DFT results

Crystal; Space group; Functional; Net magnetic moment [μB per atom]
CsFeO₂; P4₁2₁2; r²SCAN+U; 0.00
Li₅V₃O₈; P2/m; r²SCAN+U; 0.00